Computed values

[r2SCAN] Cu2GeTe2Se in Cc: enthalpy of formation = -0.15 eV/atom